formula, symmetry, case, functional, remark, result
InGaZnO₄ (amorphous), -, "O atom (bonded to 2 Ga and 1 Zn; 2.89 Å from the defect) at an O vacancy holding two H (charge 0; as two H on metals; the missing O was bonded to 1 Ga and 2 Zn; nearest metals Zn at 1.5 Å, Zn at 2.7 Å, Zn at 2.8 Å, Zn at 3.5 Å and Ga at 3.5 Å)", HSE06 on r²SCAN geometries, such values missed their lab check; a learned potential made the glass; the structure isn't a minimum in HSE06; includes a lasting rearrangement of the glass, ¹⁷O NMR quadrupolar coupling parameter C_Q 5.11 MHz
MgRuSn₄, I4/mcm, after r2SCAN structural relaxation, HSE06 + Boltzmann transport with a constant mean free path, not checked against measurements, "orbital magnetoresistance with the field perpendicular to the current (three-axis average, field × mean free path = 100 T nm) 4.8 %; orbital magnetoresistance with the field perpendicular to the current (three-axis average, field × mean free path = 1000 T nm) 130 %; orbital Δρ/ρ (B ∥ I, three-axis average, Bℓ = 100 T nm) 1.8 %; orbital Δρ/ρ (B ∥ I, three-axis average, Bℓ = 1000 T nm) 20 %"
the Si vacancy on Si-terminated C49 TiSi2(021), -, ideal cut, r²SCAN + transition-state theory with r²SCAN vibrations, "this method missed its lab check on pure metals' adatoms; another, rearranged cut of this plane is lower; this ideal face wouldn't be stable in equilibrium", "log10 of the single-defect diffusivity in the [100] direction in cm² s⁻¹ at 300 °C -11.8; log10 of the surface diffusion coefficient for mass transport times layer thickness, δD_s in cm³/s, at 100 °C along [100] for the stoichiometric crystal -30.8; log10 of the surface diffusion coefficient for mass transport times layer thickness, δD_s in cm³/s, at 300 °C along [100] for the stoichiometric crystal -23.4; log10 of the surface diffusion coefficient for mass transport times layer thickness, δD_s in cm³/s, at 400 °C along [100] for the stoichiometric crystal -21.3"
iridium oxide, P4₂/mnm, "Ru(O) defect, chemical potentials bounded by the elemental phases or spontaneous vacancy formation, competing compounds not considered", optB86b-vdW on r²SCAN geometries, not checked against measurements, "defect formation energy of dissolved Ru, Ir-rich chemical potentials, bulk Ru reference 5.22 eV; defect formation energy of dissolved Ru, O-rich chemical potentials, bulk Ru reference 6.64 eV"
tungsten disilicide, I4/mmm, "C11b phase, under uniaxial tensile stress along [101]", r²SCAN, -, energy relative to the unstrained structure at 1% tensile strain 2.2 meV per atom; energy relative to the unstrained structure at 2.5% tensile strain 13.3 meV per atom; energy relative to the unstrained structure at 5% tensile strain 49.8 meV per atom; energy relative to the unstrained structure at 7.5% tensile strain 104.0 meV per atom; energy relative to the unstrained structure at 10% tensile strain 170.7 meV per atom
elementary step Mo(CO)₆* → Mo(CO)₅* + CO* on Mo(110) at an O precoverage of 4.6 nm⁻², -, 1.75 nm² of surface per periodic cell, optB88-vdW//rev-vdW-DF2, the same calculation in rev-vdW-DF2 missed its lab check on clean surfaces' barriers, "Ea from the adsorbed reactant 0.33 eV; ETS − E(gas-phase reactant) -3.60 eV; transition-state energy relative to that on the clean surface, both referenced to the gas phase 0.77 eV"
gas-phase ion-pair formation e⁻ + Ge(NHMe)4 → Ge(NHMe)3⁻ + NHMe⁺ (rearranged) + e⁻, -, -, r²SCAN-D4//ωB97X-D3(BJ), not checked against measurements, thermochemical threshold at 0 K 7.75 eV
Cl-atom loss on electron ionization of gaseous NbFCl₃ (products: NbFCl₂⁺ + Cl + 2 e⁻), -, -, ωB97M-V//ωB97X-D3(BJ), not checked against measurements, thermochemical threshold at 0 K 12.27 eV
gaseous W(CO)3(N2)⁻, -, "doublet, anion of: tricarbonyl(dinitrogen)tungsten", ωB97X-D3(BJ), -, maximum C–W–N valence angle 147 deg
"chlorinated monoclinic HfO2(-111), with 2.3 terminal Cl and 6.9 bridging Cl per nm²", -, "one impact of a neutral 25 eV Ar atom, incident along the normal, aimed at a point 0.1 Å from the highest Hf atom, on a line that passes 0.10 Å from Hf at the top and 1.27 Å from O 1.5 Å below the top, slab at 0 K, depths below the host's highest atom, negative above it", r²SCAN molecular dynamics, "one trajectory, not a mean", slab KE at t = 1.2 fs 0.00 eV; slab KE at t = 7.1 fs 0.00 eV; slab KE at t = 13 fs 0.01 eV; slab KE at t = 19.1 fs 0.11 eV; slab KE at t = 25.6 fs 0.90 eV; slab KE at t = 35.2 fs 5.32 eV
gas-phase ion-pair formation e⁻ + SiCl2(NMe2) → SiCl(NMe2)⁺ + Cl⁻ + e⁻, -, -, ωB97M-V//ωB97X-D3(BJ), not checked against measurements, thermochemical threshold at 0 K 7.63 eV
gaseous Cr(OH), -, name: hydroxochromium, binary-encounter-Bethe (BEB) theory on Hartree-Fock orbitals with an ωB97M-V threshold, not checked against measurements; Hartree-Fock's electronic state may differ from DFT's, total electron-impact ionization cross section at 50 eV 5.29 Å²; total electron-impact ionization cross section at 70 eV 5.57 Å²; total electron-impact ionization cross section at 100 eV 5.54 Å²; total electron-impact ionization cross section at 200 eV 4.68 Å²; total electron-impact ionization cross section at 500 eV 2.95 Å²; total electron-impact ionization cross section at 1000 eV 1.85 Å²
ScF₃(100) at its fivefold site, -, "reaction ScCl* + F* + HCl(g) → ScCl2* + HF(g) at a top Sc atom (originally bonded to 5 F), simulation cell with a 1.62 nm² cross-section parallel to the surface", RPBE//r²SCAN+rVV10, not checked against measurements; a state may be metastable, ligand-uptake reaction energy 0.78 eV
m-zirconia, -, "Ge(Zr) defect, charge +1, spin 1/2, about C1 symmetry, nucleus: O with 1 Ge at 1.88 Å and 2 Zr at 2.15 to 2.28 Å, 2.62 Å from the atom with the most spin", HSE06, -, "isotropic part of the ¹⁷O hyperfine tensor -3.23 MHz; axial component of the ¹⁷O hyperfine tensor, (A∥ − A_iso)/2 -6.67 MHz; quadrupolar coupling constant χ of oxygen-17 -5.32 MHz; quadrupolar asymmetry parameter ηQ 0.64; atomic spin population (Voronoi partitioning) 0.035 electrons; s-projected spin magnetization within the atom's PAW sphere 0.001 electrons"
the gas-phase dissociative electron attachment e⁻ + BHMe2 → BHMe + CH3⁻, -, -, B2GP-PLYP-D3(BJ)//ωB97X-D3(BJ), not checked against measurements, thermochemical threshold at 0 K 4.41 eV
interstitial H in amorphous In-Ga-Zn-O with an In:Ga:Zn atomic ratio of 1:2:1, -, "structure 5, 171 atoms per cell", HSE06 + transition-state theory with r²SCAN prefactors, "a learned potential made the glass; the activation energy is too high, to judge by measurements; the highest saddle's energy is only estimated", "diffusion activation energy of the defect (charge state +1, 100–400 °C) 1.10 eV; log10 of the diffusion pre-exponential factor D0 in cm²/s, charge state +1, 100 to 400 °C -1.7"
reaction Al(EtCp)Cl2* → Al(EtCp)Cl* + Cl* on Al/Ir-terminated IrAl(110), -, -, r²SCAN+rVV10//rev-vdW-DF2, this method puts whole depositions too far uphill, "reaction energy E_rxn, non-interacting separate adsorbates 0.05 eV"
RuF3 adsorbed on Al-terminated RuAl(100) precovered with 11.2 F per nm², -, 1.07 nm² cell, r²SCAN+rVV10//rev-vdW-DF2, "the same calculation in rev-vdW-DF2 missed its lab check on clean surfaces; the surface itself rearranges; the layer rearranges into a higher form than its reference, and a lower one may exist", Ead (negative = bound) -3.83 eV
O interstitial in amorphous Ga-Zn-O (Ga:Zn = 1:1), -, "at a site where it rests at charge 0 as a peroxide ion, with O bonded to Zn at 1.99 Å, Ga at 2.01 Å, and O bonded to Ga at 1.89 Å", HSE06 (relaxed in HSE06), "a learned potential made the glass; not checked against measurements, and a related check on crystals missed; the RPA puts such levels lower in energy; one site in one model; includes a lasting rearrangement of the glass", transition level (0/-2) below Ec 1.36 eV
gas-phase MoF₆ + Al(CH₃)₃ ligand-exchange product complex before dissociation into Mo(CH₃)F₅ and Al(CH₃)₂F, -, singlet spin state, ωB97M-V//ωB97X-D3(BJ), not checked against measurements, "H(298 K) − ΣH(free reactants, 298 K) -198.4 kJ/mol"
elementary step Si(CH₃)(OC(CH₃)(CHC(CH₃)(O)))* → SiOC(CH₃)(CHC(CH₃)(O))* + CH₃* over Ni(111), -, -, r²SCAN+rVV10//rev-vdW-DF2, the same calculation in rev-vdW-DF2 missed its lab check, Ea from the adsorbed reactant 1.59 eV
the gas-phase dissociative ionization e⁻ + HfEt(NMe2)3 → HfEt(NMe2)2⁺ (rearranged) + NMe2 + 2 e⁻, -, -, r²SCAN-D4//ωB97X-D3(BJ), not checked against measurements, thermochemical threshold at 0 K 9.28 eV
the reaction BH3* → BH2* + H* on Ru(0001) precovered with 2.5 acac per nm², -, "1.59 nm² cell, acac: acetylacetonate", rev-vdW-DF2, this method missed its lab check on clean surfaces' barriers; the clean surface's cell may differ in width; the top lies below the separated reactants or products, "transition-state energy relative to that on the clean surface, both referenced to the gas phase 0.07 eV"
the gas-phase reaction ZnMe(OMe) → ZnHMe + HCHO, -, -, transition-state theory on r²SCAN-D4//PBE0-D3(BJ), not checked against measurements, log10(k∞/s⁻¹) at 200 °C -3.3; log10(k∞/s⁻¹) at 300 °C -0.4; log10(k∞/s⁻¹) at 400 °C 1.6
the second transition state in the aqueous cleavage of the Si-H bond of SiH(SiH3)2-H (a cluster model of silicon) by HF, -, "3 further explicit waters, etchant at 1 mol/L, associative path; at this point: Si-H breaks and H transfer", B3LYP-D4/C-PCM, -, Si(central)–H(leaving) bond length 1.824 angstrom; imaginary-mode frequency νi (magnitude) 606 cm⁻¹
gaseous ZnH(OtBu)⁺, -, "doublet, cation of: (tert-butoxo)hydridozinc", ωB97X-D3(BJ), -, zero-point vibrational energy (ZPVE) 3.548 eV
layered hexagonal (held flat) ZnO with Mg on 41.7% of the cation sites, -, "stress-free, one quasi-random Zn28Mg20O48 cell", r²SCAN, not checked against measurements, relative energy with respect to the wurtzite phase 35.7 meV per formula unit
sixth transition state in the aqueous cleavage of the Si-N bond of SiF3-NHSiH3 (a cluster model of silicon nitride) by water (helped by H2PO4⁻), -, "3 further explicit waters, etchant at 1 mol/L, associative path; at this point: Si-O forms", B3LYP-D4/C-PCM, -, Si(central)–N(leaving) bond length 1.942 angstrom; imaginary-mode frequency νi (magnitude) 85 cm⁻¹; internuclear distance of the nascent Si–O bond 2.798 angstrom; attack angle relative to the bond to the leaving group 84 deg
"vacancy-compensated Ba-doped Hf₀.₅Zr₀.₅O₂ (monoclinic, P21/c) with 6.25% Ba on cation sites and 3.12% vacancies on O sites", -, "0 GPa, Hf₁₅Zr₁₅Ba₂O₆₂ quasirandom supercell, single configuration", r²SCAN, -, "mean static k value at fixed strain 19.5; smallest principal component of the clamped static dielectric tensor 16.3; intermediate principal low-frequency dielectric constant at constant strain, ionic plus electronic 21.1; largest eigenvalue of the static dielectric tensor at fixed strain 21.2"
"monolayer MoS2, after replacing 5.7 S per nm² by O", -, "reaction S(surface) + H2O(g) → O(surface) + H2S(g), 1.40 nm² cell", r²SCAN+rVV10, not checked against measurements, "avg. reaction energy, zero to current coverage 1.24 eV; average reaction energy from 2.9 per nm² to this coverage 1.32 eV"
the aqueous cleavage of the Si-C bond of Si(OH)3-CH2SiH3 (a cluster model of SiC or SiCO) by H3PO4, -, "3 further explicit waters, etchant at 1 mol/L, dissociative path", ωB97M-V/SMD//B3LYP-D4, this method missed its lab check, electronic energy of the third intermediate relative to the separated reactants (with the bond broken and nothing in its place) 64.2 kJ/mol; electronic energy of the fourth transition state relative to the separated reactants (Si-O forms) 66.9 kJ/mol; ΔE_elec of the product complex vs. separated reactants -123.1 kJ/mol
gas-phase reaction ZrCl3(OiPr) → ZrCl2(OiPr) + Cl, -, -, a collision-limit estimate on ωB97M(2)//PBE0-D3(BJ), not checked against measurements, log₁₀ of the upper-bound high-pressure-limit rate coefficient in s⁻¹ at 200 °C -36.4; log₁₀ of the upper-bound high-pressure-limit rate coefficient in s⁻¹ at 300 °C -27.0; log₁₀ of the upper-bound high-pressure-limit rate coefficient in s⁻¹ at 400 °C -20.5